Q: What does WC give for wurtzite ZnS (P63mc) (-2.4% biaxial strain in the (0001) plane)?
A: The calculated smallest direct gap is 2.324 eV.
Experimentally, unstrained ZnS (2H, P63mc) has a band gap of 3.91 eV (2 K, gap at Gamma).

Q: What does HSE06+D3(BJ)-ATM give for K6Si2O7 (P21/c) (+2.4% uniaxial deformation along [010])?
A: The calculated smallest direct gap is 5.232 eV.

Q: What does DFT-LDA give for a freestanding sheet of WMoSe4?
A: The calculated smallest direct gap is 1.454 eV.

Task: estimate the DFT (PBEsol) result for In2GaAlO6 (R3).
Answer: calculated smallest direct gap 2.210 eV